Q: What does DFT (r2SCAN) give for strontium copper oxychloride (Sr2CuO2Cl2) [I4/mmm]?
A: The largest atom-resolved magnetic moment is 0.50 μ_B, the magnetization is 0.00 T and the ferromagnetic stabilization energy relative to the lowest competing magnetic order is -79 meV per magnetic atom.
Experimentally, it has an ordered moment of 0.34 μB (K2NiF4 type, single crystal, for Cu, 10 K, neutron diffraction).